When V2CAs (P63/mmc) is measured, the Debye temperature is 444 K (211 MAX phase, calorimetric). r2SCAN+D3 predicts that V2CAs (space group P63/mmc) has a sound velocity, longitudinal of 7.74 km/s, a transverse sound velocity v$_t$ of 4.48 km/s and a Debye temperature θ$_D$ of 650 K. In experiments on CdSnAs2 (I-42d), the transverse speed of sound is 2.06 km/s and the Debye temperature is 234.4 K (T -> 0 K). r2SCAN+rVV10 gives chalcopyrite CdSnAs$_2$ (space group I$\bar{4}$2d) a sound velocity, longitudinal of 4.02 km/s, a transverse sound velocity v$_t$ of 2.12 km/s and a Debye temperature θ$_D$ of 230 K.